We ran HSE on a neutral vacant Mo site in a sheet of WMoS4 (36-atom cell) (remark: doubtful) and found that its theoretical maximum gap around the Fermi energy is 0.759 eV. When Hg substituting for In in YScInN3 [P3m1] (1 in 4) is calculated with r²SCAN, the theoretical maximum gap around the Fermi energy is 1.272 eV and the theoretical HOMO-LUMO energy gap ΔEHL is 0.000 eV. We ran WC on LiCo3O6 [C2/m] and found that its theoretical maximum gap around the Fermi energy is 0.612 eV and its theoretical HOMO-LUMO energy gap ΔEHL is 0.000 eV. In the lab, LiF (Fm-3m) shows a band gap of 14.2 eV (single crystal, direct). We ran PBE+D3(BJ) on wurtzite lithium fluoride and found that its theoretical maximum gap around the Fermi energy is 7.745 eV and its theoretical HOMO-LUMO energy gap ΔEHL is 7.745 eV. In the lab, undoped LaAlO3 (perovskite) shows a band gap of 5.6 eV (d-state bandgap). When substitutional Ce on the La site in lanthanum aluminum oxide [Imma] (25% Ce) is calculated with HSE03 (remark: doubtful), the theoretical maximum gap around the Fermi energy is 3.111 eV and the theoretical HOMO-LUMO energy gap ΔEHL is 3.111 eV. When K3TaNb2O9 [Amm2] is calculated with GGA-PBE, the theoretical maximum gap around the Fermi energy is 1.878 eV and the theoretical HOMO-LUMO energy gap ΔEHL is 1.878 eV. When a neutral Si antisite on the Sn site in SnSi4C5 [P3m1] (40-atom cell) is calculated with r²SCAN, the theoretical maximum gap around the Fermi energy is 1.337 eV and the theoretical HOMO-LUMO energy gap ΔEHL is 1.337 eV. When ZnCdGeSiO6 [R3] is calculated with r²SCAN, the theoretical maximum gap around the Fermi energy is 3.163 eV and the theoretical HOMO-LUMO energy gap ΔEHL is 3.163 eV. When substitutional Te on the I site in Na3Cl2I [P-3m1] (under +2.4% of biaxial strain in the (0001) plane (on the ordered crystal's own axes), 1 in 4) is calculated with HSEsol, the theoretical maximum gap around the Fermi energy is 2.470 eV, the theoretical HOMO-LUMO energy gap ΔEHL is 0.000 eV and the largest local magnetic moment (spin contribution) is 0.454 μB. When a neutral vacant Y site (7-fold site) in Sc4Y2O9 [R3] (60-atom cell) is calculated with GGA-PBEsol, the theoretical maximum gap around the Fermi energy is 3.649 eV and the theoretical HOMO-LUMO energy gap ΔEHL is 0.000 eV. As measured, undoped ZrO2 (phase not stated) has a band gap of 5.8 eV. We ran HSE on substitutional F on the O site in rutile-type zirconium oxide (under +1% of biaxial strain in the (001) plane, 25% F) (remark: doubtful: the moment doesn't fit the electron count, so bands are partly filled on this k-mesh) and found that its theoretical maximum gap around the Fermi energy is 4.473 eV, its theoretical HOMO-LUMO energy gap ΔEHL is 0.000 eV, its M_tot per cell is 0.867 μB and its largest local magnetic moment (spin contribution) is 0.253 μB. Measurements on undoped BaSnO3 (perovskite, Pm-3m) find a band gap of 3.1 eV. We ran GGA-PBEsol on substitutional Ti on the Sn site in cubic barium metastannate (1 in 8) and found that its theoretical maximum gap around the Fermi energy is 1.456 eV and its theoretical HOMO-LUMO energy gap ΔEHL is 1.456 eV.